Simulation summary

According to PBE0-D3(BJ)//ωB97X-D3(BJ), the gas-phase ion-pair formation e⁻ + InMe(OSiH3) → InMe⁺ + SiH3O⁻ + e⁻ (remark: not checked against measurements) has a minimum energy thermochemically required for the reaction at 0 K of 6.92 eV.
At the ωB97M-V//ωB97X-D3(BJ) level, the gas-phase ion-pair formation e⁻ + CF3CH=CHF → CF3CHCF⁺ (rearranged) + H⁻ + e⁻ (parent molecule: (E)-1,3,3,3-tetrafluoropropene) (remark: not checked against measurements) shows a minimum energy thermochemically required for the reaction at 0 K of 10.95 eV.
At the r2SCAN-D4//ωB97X-D3(BJ) level, the gas-phase ion-pair formation e⁻ + WOS2 → WS2⁺ + O⁻ + e⁻ (remark: not checked against measurements) shows a minimum energy thermochemically required for the reaction at 0 K of 13.24 eV.
At the PBE0-D3(BJ)//ωB97X-D3(BJ) level, the reaction WF5(SH)(g) + e⁻ → WF5⁺(g) + SH⁻(g) + e⁻ (remark: not checked against measurements) shows a minimum energy thermochemically required for the reaction at 0 K of 9.18 eV.
According to B2GP-PLYP-D3(BJ)//ωB97X-D3(BJ), the gas-phase dissociative ionization e⁻ + TeO(OH) → TeO + OH⁺ + 2 e⁻ (remark: not checked against measurements) has a minimum energy thermochemically required for the reaction at 0 K of 15.58 eV.
According to ωB97M-V//ωB97X-D3(BJ), the gas-phase dissociative ionization e⁻ + TiCl(OMe)2 → Ti(OMe)2 + Cl⁺ + 2 e⁻ (remark: not checked against measurements) has a minimum energy thermochemically required for the reaction at 0 K of 17.88 eV.
According to ωB97M-V//ωB97X-D3(BJ), the gas-phase dissociative ionization e⁻ + Ru(allyl)2(cod) → Ru(allyl)2 + cod⁺ + 2 e⁻ (cod: 1,5-cyclooctadiene) (remark: not checked against measurements; a ground state's spin is unsure) has a minimum energy thermochemically required for the reaction at 0 K of 10.87 eV.
At the ωB97M-V//ωB97X-D3(BJ) level, the gas-phase dissociative ionization e⁻ + SnH(OMe)2 → Sn(OMe)2⁺ (rearranged) + H + 2 e⁻ (remark: not checked against measurements) shows a minimum energy thermochemically required for the reaction at 0 K of 9.26 eV.
According to ωB97M-V//ωB97X-D3(BJ), the gas-phase dissociative ionization e⁻ + AlH2(OSiMe3) → AlH2 + OSiMe3⁺ (rearranged) + 2 e⁻ (remark: not checked against measurements) has a minimum energy thermochemically required for the reaction at 0 K of 11.77 eV.
At the B2GP-PLYP-D3(BJ)//ωB97X-D3(BJ) level, the Fe(OH)2 + O⁻ channel of DEA to gaseous FeO(OH)2 (remark: not checked against measurements; the double hybrid and the other functionals disagree; spin-contaminated) shows a minimum energy thermochemically required for the reaction at 0 K of 0.41 eV.
At the B2GP-PLYP-D3(BJ)//ωB97X-D3(BJ) level, the gas-phase dissociative electron attachment e⁻ + MoCl3(NCMe) → MoCl2(NCMe) + Cl⁻ (NCMe: acetonitrile) (remark: not checked against measurements) shows a minimum energy thermochemically required for the reaction at 0 K of -0.56 eV.
According to r2SCAN-D4//ωB97X-D3(BJ), the gas-phase dissociative ionization e⁻ + AlCl2(dmp) → AlCl(dmp)⁺ + Cl + 2 e⁻ (dmp: 3-dimethylaminopropyl) (remark: not checked against measurements) has a minimum energy thermochemically required for the reaction at 0 K of 10.69 eV.
According to r2SCAN-D4//ωB97X-D3(BJ), the gas-phase dissociative ionization e⁻ + Sb(iPr)Cl2 → Sb(iPr)Cl + Cl⁺ + 2 e⁻ (remark: not checked against measurements) has a minimum energy thermochemically required for the reaction at 0 K of 16.51 eV.
At the B2GP-PLYP-D3(BJ)//ωB97X-D3(BJ) level, RuOCl2⁻ formation by electron attachment to gas-phase RuO2Cl2 with loss of a neutral oxygen atom (remark: not checked against measurements) shows a minimum energy thermochemically required for the reaction at 0 K of 1.38 eV.
According to ωB97M-V//ωB97X-D3(BJ), the gas-phase dissociative ionization e⁻ + ZrEtCl → ZrEt + Cl⁺ + 2 e⁻ (remark: not checked against measurements; a ground state's spin is unsure) has a minimum energy thermochemically required for the reaction at 0 K of 18.25 eV.
At the CCSD(T)//ωB97X-D3(BJ) level, the HOPO2OH + H⁻ channel of DEA to gaseous H3PO4 (parent molecule: phosphoric acid) (remark: not checked against measurements) shows a minimum energy thermochemically required for the reaction at 0 K of 4.18 eV.